Computed values

Σ5 (210)[001] symmetric tilt grain boundary in L12 Al3Sc, loaded in tension along the interface normal at 0 K, lateral lattice parameters held fixed, 56-site bicrystal, 4.1 Å narrowest in-plane repeat, 13 Å between GBs
functional: DFT-PBEsol
remark: not checked against measurements
ITS change from bulk (same loading direction, primitive cell): -21.9 %